DFT results

amorphous In-Ga oxide (In:Ga = 2:1), O atom (bonded to 1 In and 2 Ga; to 2 In and 2 Ga without the defect; 2.84 Å from the defect) at interstitial H (charge -1; as a hydroxyl; nearest metals Ga at 2.4 Å, In at 2.6 Å, Ga at 2.8 Å, In at 3.0 Å and In at 3.1 Å)
functional: DFT-r2SCAN
remark: such values missed their lab check; a learned potential made the glass; metals trap two of the electrons, and in HSE06 such forms are almost never as stable as charge +1
¹⁷O quadrupolar coupling constant C_Q: 4.54 MHz
quadrupolar asymmetry parameter η_Q: 0.70

wet chemical oxidation of the In-As bond in InAs (cluster model In(OH)2(H2O)-AsH2) by aqueous H2O2, 1 M etchant, +3 explicit H2O, multi-step oxidation
functional: ωB97M-V/SMD//B3LYP-D4
remark: this method missed its lab check; includes the metal's uptake of water; the metal may hold too few waters
Gibbs energy of the intermediate relative to the separated reactants (with the bond whole and no new group other than water on the metal after the oxidant has split, 25 °C): -264.8 kJ/mol
Gibbs energy at 25 °C of the second transition state, where the indium–arsenic bond breaks, referenced to infinitely separated reactants: -263.3 kJ mol⁻¹

Ir(111) slab with a p(2×2) array of O adatoms in threefold fcc positions (¼ monolayer), C atom (bonded to 2 H and 2 C) of intact adsorbed CpH, surface concentration Γ = 0.98 nm⁻²
functional: RPBE ΔSCF on r²SCAN+rVV10 geometries
remark: not checked against measurements; a bond of the surface opens
core-level C 1s binding-energy shift (relative to C bonded to 2 H and 2 C in gaseous CpH, after adding the adsorbate-free surface's work function): -1.22 eV

polar orthorhombic (Pca21) HfO2 with S on 1.56% of the anion sites, stress-free, Hf32O63S cell
functional: r²SCAN+rVV10
Hf effective coordination number: 6.7
mean bond distance of Hf to its bonded neighbours: 2.137 Å
O effective coordination number: 3.4
mean bond distance of O to its bonded neighbours: 2.134 Å
S effective coordination number: 3.2
mean bond distance of S to its bonded neighbours: 2.417 Å